DFT results

* cubic perovskite strontium hafnium oxide: PBEsol bulk modulus 176 GPa
* Hg2Cd2S3Se (space group P3m1): LDA bulk modulus 62 GPa
* Cd3H4O5 (space group P-3m1): rev-vdW-DF2 bulk modulus 52 GPa
* ordered W0.5Mo0.5S3 (space group P4/mmm): PET-OMAD-S (machine-learned potential) bulk modulus 96 GPa
* L12 MnNi3 (space group Pm-3m): PET-OMat-S (machine-learned potential) bulk modulus 178 GPa
* CsLuC2O6 (space group C2/c): SevenNet-0 (machine-learned potential) bulk modulus 38 GPa
* Au2AgSb (space group P-6m2): PET-OMat-S (machine-learned potential) bulk modulus 84 GPa
* CaLi9Co2 (space group P6/mmm): PET-OMat-S (machine-learned potential) bulk modulus 20 GPa
* Ti3InN4 (space group Pm-3m), on the lattice of Zr3InN4: PBE bulk modulus 94 GPa
* ordered HgS0.5Se0.5 (space group R3m), at the lattice parameters of Cd2SSe: PET-OMAD-S (machine-learned potential) bulk modulus 60 GPa
* NbTi3Si4 (space group Pmmm): PBEsol bulk modulus 149 GPa
* MgZnSn2O6 (space group R3): rigid-ion Morse (force field) bulk modulus 149 GPa